Mg4CuAu2 (R-3m)
functional: r²SCAN
colour CIELAB (L*): 85
colour CIELAB (a*): 6
colour CIELAB (b*): -2
colour CIELAB (C*): 6